Computed values

RbHg2RuBr8 [P-1] | r2SCAN+rVV10 | saturation magnetization: 0.032 T
triclinic SrB4O6F2 [P-1] | r2SCAN meta-GGA | effective electron mass at 4° to the ab-plane normal: 0.53 m_0 | electron effective mass in a direction tilted 5 degrees from the a axis: 0.73 m_0 | effective mass of electrons (19° from the normal to the a–c plane): 0.76 m_0